Computed values

ThHfN3 (space group Pbam, orthorhombic) (element: N) was studied in r2SCAN, where its field gradient Vzz at N equals 9.44 10²¹ V/m², its asymmetry η of the gradient at N equals 0.50, its quadrupole coupling of ¹⁴N equals 4.664 MHz and its frequency of ¹⁴N's highest NQR line equals 4.077 MHz.